Simulation summary

With HSE06, we obtain for In2SnAs [P63/mmc] a C$_{33}$ of 92.45 GPa, a C$_{44}$ of 27.57 GPa, a Voigt-Reuss-Hill Poisson ratio ν$_{VRH}$ of 0.288, a polycrystalline P-wave velocity of 3.532 km s⁻¹, a transverse wave speed c$_T$ in a polycrystalline solid of 1.927 km s⁻¹ and a Θ$_D$ (elastic) of 216.5 K.
Calculations on tetragonal Al-Mo-Ru compound Al$_3$MoRu$_2$ [P4/mmm] (constrained to the Ti$_3$MoRu$_2$ lattice) with GAM yield a C$_{33}$ of 217.7 GPa, a C$_{44}$ of 122.1 GPa, a Voigt-Reuss-Hill Poisson ratio ν$_{VRH}$ of 0.255, a polycrystalline P-wave velocity of 6.004 km s⁻¹, a transverse wave speed c$_T$ in a polycrystalline solid of 3.445 km s⁻¹ and a Θ$_D$ (elastic) of 461.9 K.